{"formula": "CaPbO3 (calcium metaplumbate)", "sg": "P-1, no. 2", "xc": "the study of doping limits (r²SCAN, against HSE06's band edges)", "CBM energy minus n-type Fermi-level pinning energy [eV]": -0.42, "p-type Fermi level limit above E_v [eV]": 1.48}
{"formula": "Ba2ZnAs2", "sg": "Ibam, no. 72", "xc": "the study of doping limits (r²SCAN+rVV10, against HSE06's band edges)", "CBM energy minus n-type Fermi-level pinning energy [eV]": 0.19, "p-type Fermi level limit above E_v [eV]": -0.34}